Zr2VMo3 (R-3m); r2SCAN; optical dielectric constant (real part, 633 nm) -0.04; Im(ε) at 633 nm 40
Y2Pd3Cu2 (C2/m); r2SCAN; optical dielectric constant (real part, 633 nm) -4.8; Im(ε) at 633 nm 13
ScMg3In4 (I4/mmm); r2SCAN; optical dielectric constant (real part, 633 nm) -16; Im(ε) at 633 nm 33
Ti2TaAl (Cmcm); r2SCAN; optical dielectric constant (real part, 633 nm) 2.8; Im(ε) at 633 nm 22
ScZrGa4 (Imm2); r2SCAN; optical dielectric constant (real part, 633 nm) 4.5; Im(ε) at 633 nm 23
NbPdPt6 (Fmmm); r2SCAN; optical dielectric constant (real part, 633 nm) -10; Im(ε) at 633 nm 33
Sr2La4As3N2 (I4/mmm); r2SCAN+rVV10; optical dielectric constant (real part, 633 nm) 9.3; Im(ε) at 633 nm 5.8
Nb4SnC2Sb (P-6m2); r2SCAN; optical dielectric constant (real part, 633 nm) -3.0; Im(ε) at 633 nm 20
Sc2Ir2Ga (Immm); r2SCAN; optical dielectric constant (real part, 633 nm) 3.3; Im(ε) at 633 nm 12
Gd2Ir2Cu (Immm); r2SCAN; optical dielectric constant (real part, 633 nm) 3.8; Im(ε) at 633 nm 18
Mg2Co (I4/mcm); r2SCAN; optical dielectric constant (real part, 633 nm) 1.0; Im(ε) at 633 nm 19
NiPd3Sb2 (Ibam); r2SCAN; optical dielectric constant (real part, 633 nm) -6.4; Im(ε) at 633 nm 12
Y3Ga3Ge2 (Cmcm); r2SCAN; optical dielectric constant (real part, 633 nm) 4.9; Im(ε) at 633 nm 21
Cu5Ga6 (Immm); r2SCAN; optical dielectric constant (real part, 633 nm) -30; Im(ε) at 633 nm 31
La3Ag11 (Immm); r2SCAN; optical dielectric constant (real part, 633 nm) -9.5; Im(ε) at 633 nm 13
ordered YMg0.2Zn0.8 (P4/mmm); r2SCAN; optical dielectric constant (real part, 633 nm) 0.74; Im(ε) at 633 nm 17